- clean W(110) surface, reaction C2H5S* + H2O → EtSH + OH* at a full inhibitor layer of ethanethiol (bound by EtSH → C2H5S* + ½ H2; 6.1 per nm²), 1.48 nm² supercell, gas pressure 10 Pa: transition-state theory on optB88-vdW//r2SCAN+rVV10 (remark: r2SCAN+rVV10 missed its lab check on layers' densities and losses; the loss may only thin the layer) common logarithm of the net per-site reaction rate in s⁻¹ at 150 °C, competition from other reactions ignored -10.7, common logarithm of the net per-site reaction rate in s⁻¹ at 250 °C, competition from other reactions ignored -7.6, common logarithm of the net per-site reaction rate in s⁻¹ at 350 °C, competition from other reactions ignored -5.6, common logarithm of the net per-site reaction rate in s⁻¹ at 450 °C, competition from other reactions ignored -4.1
- pristine (100) surface of TiN, reaction ZrCl4 → ZrCl3* + Cl* at a full inhibitor layer of butanethiol (bound by BuSH → C4H9S* + ½ H2; 5.6 per nm²), 1.78 nm² supercell, gas pressure 10 Pa: transition-state theory on rev-vdW-DF2//r2SCAN+rVV10 (remark: not checked against measurements; from a constrained structure, not a true saddle; other bonds change too; the inhibitors move aside, over an unknown barrier; the reference layer relaxed to a lower form; the top is only an upper limit; the top may be a constrained point on the way into the layer; with estimated vibrations) common logarithm of the net per-site reaction rate in s⁻¹ at 150 °C, competition from other reactions ignored -35.3, common logarithm of the net per-site reaction rate in s⁻¹ at 250 °C, competition from other reactions ignored -28.7, common logarithm of the net per-site reaction rate in s⁻¹ at 350 °C, competition from other reactions ignored -24.3
- amorphous SiO2 with 4.1 OH per nm², functionalized through O-H* + Ru(cymene)(chd) → O-Ru(cymene)(chd·H)*, chd = cyclohexadiene, reaction Ru(cymene)(chd·H)* + H2 → RuH(cymene)(chd·H)* + H* (with that H on an atom that held the fragment), 1.45 nm² supercell, gas pressure 10 Pa: transition-state theory on optB88-vdW//r2SCAN+rVV10 (remark: not checked against measurements; a by-product's leaving isn't counted; a lower path may exist; a product has no bond to the surface, and might desorb; one patch of a glass that a learned potential made; other bonds change too; the precursor's own reaction is doubtful; the product can fall back, so it assumes a further step that takes 1 s; the slab has a lower form) common logarithm of the net per-site reaction rate in s⁻¹ at 150 °C, competition from other reactions ignored -9.3, common logarithm of the net per-site reaction rate in s⁻¹ at 250 °C, competition from other reactions ignored -7.0, common logarithm of the net per-site reaction rate in s⁻¹ at 350 °C, competition from other reactions ignored -6.8, common logarithm of the net per-site reaction rate in s⁻¹ at 450 °C, competition from other reactions ignored -7.3
- amorphous MoO3 with 4.1 OH per nm² (a model of molybdenum's native oxide), reaction C4H12NOSi* + H2O → C4H13NOSi + OH* at a full inhibitor layer of bis(dimethylamino)dimethylsilane (bound by SiMe2(NMe2)2 + H* → SiC4H12N* + C2H7N; 2.0 per nm²), 1.46 nm² cell, gas at 10 Pa: transition-state theory on rev-vdW-DF2//r2SCAN+rVV10 (remark: r2SCAN+rVV10 missed its lab check on layers' densities and losses; from a constrained structure, not a true saddle; one patch of a glass that a learned potential made; with estimated vibrations) common logarithm of the net per-site reaction rate in s⁻¹ at 150 °C, competition from other reactions ignored -5.0, common logarithm of the net per-site reaction rate in s⁻¹ at 250 °C, competition from other reactions ignored -3.4, common logarithm of the net per-site reaction rate in s⁻¹ at 350 °C, competition from other reactions ignored -2.3, common logarithm of the net per-site reaction rate in s⁻¹ at 450 °C, competition from other reactions ignored -1.5
- amorphous HfO2 film surface with an areal OH density of 6.7/nm², reaction [C6H5N]H* + ZrCp(NMe2)3 → [C6H5N]Zr(C5H5)(NMe2)2* + HNMe2 (ZrCp(NMe2)3 = (cyclopentadienyl)tris(dimethylamido)zirconium) at a full inhibitor layer of aniline (bound by aniline + OH* → C6H6N* + H2O; 4.2 per nm²), 1.19 nm² supercell, gas pressure 10 Pa: transition-state theory on optB88-vdW//r2SCAN+rVV10 (remark: not checked against measurements; from a constrained structure, not a true saddle; one patch of a glass that a learned potential made; the final products' energy is unknown; with estimated vibrations) common logarithm of the net per-site reaction rate in s⁻¹ at 150 °C, competition from other reactions ignored -37.0, common logarithm of the net per-site reaction rate in s⁻¹ at 250 °C, competition from other reactions ignored -31.0, common logarithm of the net per-site reaction rate in s⁻¹ at 350 °C, competition from other reactions ignored -26.8
- clean Cu(111) surface, reaction CoCp(CO)2 → Co(C5H5)(CO)* + CO* (CoCp(CO)2 = dicarbonyl(cyclopentadienyl)cobalt), 0.88 nm² supercell, gas pressure 10 Pa: transition-state theory on r2SCAN+rVV10 (remark: this method missed its lab check on sticking probabilities; a structure isn't fully relaxed; the product can fall back, so it assumes a further step that takes 1 s) common logarithm of the net per-site reaction rate in s⁻¹ at 150 °C, competition from other reactions ignored 3.0, common logarithm of the net per-site reaction rate in s⁻¹ at 250 °C, competition from other reactions ignored 1.3, common logarithm of the net per-site reaction rate in s⁻¹ at 350 °C, competition from other reactions ignored -0.9, common logarithm of the net per-site reaction rate in s⁻¹ at 450 °C, competition from other reactions ignored -2.6
- clean Ru(0001) surface, reaction HfCp(NMe2)3 → Hf(C5H5)(NMe2)2* + NMe2* (HfCp(NMe2)3 = (cyclopentadienyl)tris(dimethylamido)hafnium) at a full inhibitor layer of (dimethylamino)dimethyl(octyl)silane (bound by SiMe2(nOct)(NMe2) → SiC12H28N* + ½ H2; 1.9 per nm²), less one molecule per cell,, 1.57 nm² supercell, gas pressure 10 Pa: transition-state theory on r2SCAN+rVV10 (remark: not checked against measurements; the inhibitors move aside, over an unknown barrier; the product can fall back, so it assumes a further step that takes 1 s; the reference layer relaxed to a lower form; with estimated vibrations) common logarithm of the net per-site reaction rate in s⁻¹ at 150 °C, competition from other reactions ignored -18.3, common logarithm of the net per-site reaction rate in s⁻¹ at 250 °C, competition from other reactions ignored -18.0, common logarithm of the net per-site reaction rate in s⁻¹ at 350 °C, competition from other reactions ignored -18.4
- clean Mo(110) surface, reaction Al(iBu)3 → C12H26Al* + H* (by C-H scission; Al(iBu)3 = triisobutylaluminium) at a full inhibitor layer of aniline (bound by aniline → C6H6N* + ½ H2; 2.6 per nm²), 1.54 nm² supercell, gas pressure 10 Pa: transition-state theory on rev-vdW-DF2//r2SCAN+rVV10 (remark: not checked against measurements; from a constrained structure, not a true saddle; the final products' energy is unknown; with estimated vibrations) common logarithm of the net per-site reaction rate in s⁻¹ at 150 °C, competition from other reactions ignored -28.0, common logarithm of the net per-site reaction rate in s⁻¹ at 250 °C, competition from other reactions ignored -23.3, common logarithm of the net per-site reaction rate in s⁻¹ at 350 °C, competition from other reactions ignored -20.2
- clean distorted cubic-phase TaN(100), reaction HfCp(NMe2)3 → Hf(C5H5)(NMe2)2* + NMe2* (HfCp(NMe2)3 = (cyclopentadienyl)tris(dimethylamido)hafnium), 1.54 nm² supercell, gas pressure 10 Pa: transition-state theory on rev-vdW-DF2//r2SCAN+rVV10 (remark: this method missed its lab check on sticking probabilities; a structure isn't fully relaxed; includes a rearrangement of the surface; its electronic state is in doubt; the ideal slab's distortion is peculiar to this cell) common logarithm of the net per-site reaction rate in s⁻¹ at 150 °C, competition from other reactions ignored 4.1, common logarithm of the net per-site reaction rate in s⁻¹ at 250 °C, competition from other reactions ignored 4.1, common logarithm of the net per-site reaction rate in s⁻¹ at 350 °C, competition from other reactions ignored 4.0, common logarithm of the net per-site reaction rate in s⁻¹ at 450 °C, competition from other reactions ignored 3.5